DFT results

Within ωB97X-D3(BJ), the reactant complex of the gas-phase protolysis Rh(hfac)(CO)2 + (CH3)3CNH2 → Rh((CH3)3CNH)(CO)2 + Hhfac (singlet; Hhfac: hexafluoroacetylacetone (enol), hfac: hexafluoroacetylacetonate) is found to have a Rh-O distance (bond that the reaction breaks) of 2.05 Å, a Rh-O Mayer bond order (bond that the reaction breaks) of 0.31, a H-N distance (bond that the reaction breaks) of 1.03 Å, a H-N Mayer bond order (bond that the reaction breaks) of 0.93, a Rh-N distance (bond that the reaction forms) of 2.12 Å and a Rh-N Mayer bond order (bond that the reaction forms) of 0.46.
the transition state of the gas-phase protolysis Rh(C2H4)2(acac) + PH3 → Rh(C2H4)2(PH2) + Hacac (singlet path; Hacac: acetylacetone (enol), acac: acetylacetonate) was studied in ωB97X-D3(BJ), where its Rh-O distance (breaking bond) equals 2.09 Å, its Rh-O Mayer bond order (breaking bond) equals 0.23, its H-P distance (breaking bond) equals 1.65 Å, its H-P Mayer bond order (breaking bond) equals 0.58, its Rh-P distance (forming bond) equals 2.29 Å and its Rh-P Mayer bond order (forming bond) equals 0.79.